r²SCAN ΔSCF on r²SCAN+rVV10 geometries gives a surface Co atom (bonded to H and 9 Co; 0.1 Å above the adsorbate-free surface's top heavy atom) beside intact adsorbed SiH(NMe2)3 on bare Co(0001) (coverage 1.19 per nm²) (remark: its lab check passed, but had no case like this; at best metastable, as a reacted form is lower; about the mean of a spin-split line) a Co 2p3/2 binding energy shift relative to the substrate peak of -0.11 eV, an initial-state contribution to the Co 2p3/2 core-level shift relative to the substrate peak of -0.23 eV and a core-hole screening contribution to the Co 2p3/2 BE shift relative to the substrate signal of 0.12 eV.